Computed values

ordered Cs₀.₅Li₀.₅Au (Pmmn, #59) by DFT (r2SCAN) → volume 32 Å³ per atom